Computed values

r2SCAN+SOC run on TaMoN2 [P321] finished: calculated electronic band gap = 0.0 eV
hybrid DFT (HSE06) run on HfRu₄Zn₂Ge [P4/mmm] finished: DOS within ~0.2 eV of E_F = 0.647 states/eV per atom